Compound; Case; Functional; Remark; Surface-normal component of the infrared intensity per cell [km/mol]
otherwise H-covered Si(001)-2×1; band of the symmetric Ge-H stretch of GeH3 bonded to Si (one mode per cell) at the reacting site after the step Ge2H6(g) → GeH3* + GeH3* (at neighbouring atoms of two dimers in one row (bare Si and bare Ge)), 2.4 nm² cell; PBEsol; "not checked against measurements; the product may have lower forms"; 49
hydroxylated (101) face of α-cristobalite SiO2 with 4.9 OH nm⁻² present as single silanols; band of the rock of CH3 bonded to Si (2 modes per cell) at the reacting site after the step O-H* + SiMe2(NMe2)2 → O-SiMe(NMe2)2* + CH4, slab model with a cell area of 1.6 nm²; PBEsol; "not checked against measurements; the product may have lower forms"; 22